Simulation summary

defect complex of N_O and F near the interface of amorphous Al2O3 on amorphous InGaZnO4, 2.5 Å deep in a-InGaZnO4, measured from interface 1 / DFT (r2SCAN) (remark: one site in one model; not checked against measurements) / binding energy (positive if bound) relative to a free F atom (charge -1 before and after): 3.41 eV
SiO2 on biaxially strained Si0.5Ge0.5(001) (in-plane lattice constant of Si), Si dangling bond (backed by two Si and one Ge, a centre of the Pb family) with added F near the interface, z = 0.9 Å into Si0.5Ge0.5, with z = 0 at interface 1 / hybrid DFT (HSE06) (remark: one site in one model; the site was built around H, so may be tight; a lower structure may be missing; not checked against measurements) / binding energy (positive if bound) relative to a free F atom (charge 0 before and after): 5.61 eV / binding energy (positive if bound) relative to a free F atom (Fermi level at the VBM of Si0.5Ge0.5): 5.61 eV / binding energy (positive if bound) relative to a free F atom (Fermi level at mid-gap of Si0.5Ge0.5): 5.55 eV / binding energy (positive if bound) relative to a free F atom (Fermi level at the CBM of Si0.5Ge0.5): 5.18 eV
V_O + F near the interface of a-HfO2 on a-SiO2 (model 2), 1.0 Å deep in a-HfO2, measured from interface 1 / hybrid DFT (HSE06) (remark: one site in one model; not checked against measurements) / binding energy (positive if bound) relative to a free F atom (charge +1 before and after): 6.94 eV / binding energy (positive if bound) relative to a free F atom (Fermi level at the CBM of amorphous HfO2): 5.25 eV
dangling bond on twofold Si-coordinated N with F added near the Si2N2O/Si(001) interface, 4.6 Å deep in a-Si2N2O, measured from interface 1 / DFT (r2SCAN) (remark: one site in one model; the site was built around H, so may be tight; a lower structure may be missing; not checked against measurements) / binding energy (positive if bound) relative to a free F atom (Fermi level at the VBM of Si): 2.16 eV / binding energy (positive if bound) relative to a free F atom (Fermi level at mid-gap of Si): 1.78 eV / binding energy (positive if bound) relative to a free F atom (Fermi level at the CBM of Si): 1.40 eV
oxygen vacancy with an added fluorine atom near the interface of amorphous SiO2 deposited on β-Ga2O3(-201), depth 1.0 Å in β-Ga2O3 (from interface 1) / hybrid DFT (HSE06) (remark: one site in one model; not checked against measurements) / binding energy (positive if bound) relative to a free F atom (charge +1 before and after): 6.70 eV / binding energy (positive if bound) relative to a free F atom (Fermi level at the VBM of β-Ga2O3): 2.77 eV / binding energy (positive if bound) relative to a free F atom (Fermi level at mid-gap of β-Ga2O3): 4.87 eV / binding energy (positive if bound) relative to a free F atom (Fermi level at the CBM of β-Ga2O3): 5.92 eV
C on Si's site with added F near the interface of nitrided SiO2 on the polar faces of 4H-SiC, 0.7 Å inside 4H-SiC at interface 1 with nitrided SiO2 (Si face, (0001)) / DFT (r2SCAN) (remark: one site in one model; not checked against measurements) / binding energy (positive if bound) relative to a free F atom (charge +1 before and after): 6.11 eV / binding energy (positive if bound) relative to a free F atom (charge 0 before and after): 5.01 eV / binding energy (positive if bound) relative to a free F atom (charge -1 before and after): 6.41 eV / binding energy (positive if bound) relative to a free F atom (Fermi level at the VBM of 4H-SiC): 6.11 eV / binding energy (positive if bound) relative to a free F atom (Fermi level at mid-gap of 4H-SiC): 5.25 eV / binding energy (positive if bound) relative to a free F atom (Fermi level at the CBM of 4H-SiC): 6.41 eV
V_As–F complex near the pseudomorphic In0.5Ga0.5As/InP(001) interface, z = 0.8 Å into In0.5Ga0.5As, with z = 0 at interface 1 / hybrid DFT (HSE06) (remark: one site in one model; its depth differs with its charge; not checked against measurements) / binding energy (positive if bound) relative to a free F atom (charge 0 before and after): 5.17 eV / binding energy (positive if bound) relative to a free F atom (Fermi level at mid-gap of In0.5Ga0.5As): 4.74 eV / binding energy (positive if bound) relative to a free F atom (Fermi level at the CBM of In0.5Ga0.5As): 5.00 eV
Si dangling bond (backed by two O and one Si) with added F near the interface of SiO2 on Si(001) (model 2), 0.9 Å deep in a-SiO2, measured from interface 1 / HISS (remark: one site in one model; the defect moves or rebonds away from this site; the site was built around H, so may be tight; a lower structure may be missing; not checked against measurements) / binding energy (positive if bound) relative to a free F atom (Fermi level at the VBM of Si): 4.59 eV / binding energy (positive if bound) relative to a free F atom (Fermi level at mid-gap of Si): 5.29 eV / binding energy (positive if bound) relative to a free F atom (Fermi level at the CBM of Si): 6.00 eV
O vacancy with added F near the amorphous ZrO2/amorphous Al2O3 interface, 0.1 Å deep in a-Al2O3, measured from interface 1 / HISS (remark: one site in one model; not checked against measurements) / binding energy (positive if bound) relative to a free F atom (charge -1 before and after): 6.37 eV / binding energy (positive if bound) relative to a free F atom (Fermi level at the CBM of amorphous ZrO2): 6.34 eV
near-interface V_As–F defect at Al2O3 on the cation-terminated In0.5Ga0.5As(001) surface, 2.0 Å into the In0.5Ga0.5As from interface 1, its upper cation-terminated (001) face against Al2O3 / HISS (remark: one site in one model; not checked against measurements) / binding energy (positive if bound) relative to a free F atom (charge +2 before and after): 5.58 eV
an N vacancy with added F near the interface of pseudomorphic Al0.25Ga0.75N on GaN(0001), 1.6 Å into the Al0.25Ga0.75N from interface 2, the N face, (000-1), of GaN against Al0.25Ga0.75N / DFT (r2SCAN) (remark: one site in one model; not checked against measurements) / binding energy (positive if bound) relative to a free F atom (charge +2 before and after): 6.84 eV / binding energy (positive if bound) relative to a free F atom (charge +1 before and after): 4.55 eV / binding energy (positive if bound) relative to a free F atom (charge 0 before and after): 5.25 eV / binding energy (positive if bound) relative to a free F atom (Fermi level at the VBM of GaN): 6.71 eV / binding energy (positive if bound) relative to a free F atom (Fermi level at mid-gap of GaN): 5.53 eV / binding energy (positive if bound) relative to a free F atom (Fermi level at the CBM of GaN): 5.15 eV
O vacancy with added F near the amorphous La2O3/amorphous SiO2 interface, 1.8 Å deep in a-La2O3, measured from interface 1 / hybrid DFT (HSE06) (remark: one site in one model; the defect moves or rebonds away from this site; a lower structure may be missing; includes a wider rearrangement of the stack; not checked against measurements) / binding energy (positive if bound) relative to a free F atom (charge +2 before and after): 3.65 eV / binding energy (positive if bound) relative to a free F atom (Fermi level at mid-gap of amorphous La2O3): 5.13 eV
O vacancy with added F near the amorphous ZrO2/amorphous SiO2 interface, 0.3 Å deep in a-ZrO2, measured from interface 1 / DFT (r2SCAN) (remark: one site in one model; not checked against measurements) / binding energy (positive if bound) relative to a free F atom (charge +1 before and after): 7.10 eV / binding energy (positive if bound) relative to a free F atom (charge 0 before and after): 5.02 eV / binding energy (positive if bound) relative to a free F atom (Fermi level at the CBM of amorphous ZrO2): 5.02 eV
defect complex of Sn_In and F near the interface of amorphous HfO2 on amorphous In2O3, 6.6 Å deep in a-In2O3, measured from interface 1 / hybrid DFT (HSE06) (remark: one site in one model; includes a wider rearrangement of the stack; not checked against measurements) / binding energy (positive if bound) relative to a free F atom (Fermi level at the CBM of amorphous In2O3): 2.65 eV
F at an O vacancy near the interface of SiO2 with Si-strained Si0.75Ge0.25(001), 5.6 Å deep in a-SiO2, measured from interface 1 / DFT (r2SCAN) (remark: one site in one model; not checked against measurements) / binding energy (positive if bound) relative to a free F atom (charge 0 before and after): 4.52 eV / binding energy (positive if bound) relative to a free F atom (Fermi level at the VBM of Si0.75Ge0.25): 5.00 eV / binding energy (positive if bound) relative to a free F atom (Fermi level at mid-gap of Si0.75Ge0.25): 4.72 eV / binding energy (positive if bound) relative to a free F atom (Fermi level at the CBM of Si0.75Ge0.25): 4.52 eV
O vacancy complexed with added fluorine near the interface of a HfO2 film with its Si(001) substrate, 1.1 Å from the upper (001) face of Si, interface 1, into amorphous HfO2 / hybrid DFT (HSE06) (remark: one site in one model; not checked against measurements) / binding energy (positive if bound) relative to a free F atom (Fermi level at the VBM of Si): 6.03 eV / binding energy (positive if bound) relative to a free F atom (Fermi level at mid-gap of Si): 5.47 eV